DFT results

hybrid DFT (HSE06) predicts that monoclinic Co2Ag2Rh3 intermetallic (space group #8) (on the lattice of Co2Ag2Cu3) has a total magnetic moment per atom of 1.0 μB per atom.

hybrid DFT (HSE06) predicts that tetragonal MnReIr8 intermetallic (space group #83) (spins 120° spiral) has a total magnetic moment per atom of 0.0 μB per atom.

hybrid DFT (HSE06) predicts that monoclinic lithium lanthanum ruthenium oxide LiLa2RuO6 (space group #12) (-3.6% biaxial strain in the (001) plane, other dimensions held) has a total magnetic moment per atom of 0.3 μB per atom.

DFT (r2SCAN) predicts that tetragonal U4Te3O4 (space group #139) (+1.5% uniaxial strain along [001]) has a total magnetic moment per atom of 0.9 μB per atom.

DFT (PBEsol) gives orthorhombic Ta2Mn3Al intermetallic (space group #65) a total magnetic moment per atom of 0.3 μB per atom.

HSE06+D3(BJ) predicts that rhombohedral hafnium vanadium telluride Hf3VTe8 (space group #166) (remark: doubtful) has a total magnetic moment per atom of 0.1 μB per atom.

WC predicts that monoclinic Cu4MnSi2S7 (space group #5) has a total magnetic moment per atom of 0.4 μB per atom.

DFT (PBEsol) predicts that trigonal cesium iron fluoride Cs2FeF6 (space group #164) (spins alternating (10-11) planes) has a total magnetic moment per atom of 0.0 μB per atom.

DFT (PBEsol) gives ZrVNi2Ge4 (space group P4mm) a total magnetic moment per atom of 0.1 μB per atom.

WC predicts that hexagonal copper cobalt germanide CuCo5Ge3 (space group #193) has a total magnetic moment per atom of 0.2 μB per atom.

HSEsol gives Heusler NbCo2Al (space group Fm-3m) (at 8 GPa) a total magnetic moment per atom of 0.5 μB per atom. In experiments on NbCo2Al (L2_1, Fm-3m) at ambient pressure, the saturation moment per atom is 0.338 μB.

DFT (PBEsol) gives rhombohedral TiWRuCo3 intermetallic (space group #160) (remark: doubtful) a total magnetic moment per atom of 0.0 μB per atom.

N12 predicts that orthorhombic europium bismuth antimonide Eu2BiSb2 (space group #71) (at 2 GPa) has a total magnetic moment per atom of 2.7 μB per atom.

hybrid DFT (HSE06) gives CsCrTe2 (space group R3m) a total magnetic moment per atom of 0.8 μB per atom.

WC predicts that tetragonal CoRu2Pd intermetallic (space group #123) (remark: doubtful) has a total magnetic moment per atom of 0.3 μB per atom.

AM05 gives CoNiMn2 (space group P-6m2) (on the lattice of CoNiPt2) a total magnetic moment per atom of 2.3 μB per atom.

hybrid DFT (HSE06) gives HfZrCo2Pt2Zn2 (space group P-4m2) a total magnetic moment per atom of 0.3 μB per atom.

DFT (PBEsol) gives tetragonal LiMn2Rh3 intermetallic (space group #123) a total magnetic moment per atom of 1.1 μB per atom.

DFT (r2SCAN) gives half-Heusler ErNiSb (space group F-43m) (+2% biaxial strain in the (110) plane) a total magnetic moment per atom of 1.0 μB per atom.

MS-PBEl gives cubic Re7Fe intermetallic (space group #225) a total magnetic moment per atom of 0.2 μB per atom.

DFT (r2SCAN) predicts that hexagonal PtNi4In intermetallic (space group #187) has a total magnetic moment per atom of 0.2 μB per atom.

TASK gives rhombohedral calcium cobalt fluoride CaCoF6 (space group #166) (on the lattice of BaCoF6) a total magnetic moment per atom of 0.6 μB per atom.

DFT (r2SCAN) predicts that tetragonal TaCo3 intermetallic (space group #139) has a total magnetic moment per atom of 0.7 μB per atom.

hybrid DFT (HSE06) predicts that trigonal MgMnTeO6 (space group #149) (at 6 GPa) (remark: not the ground state) has a total magnetic moment per atom of 0.3 μB per atom.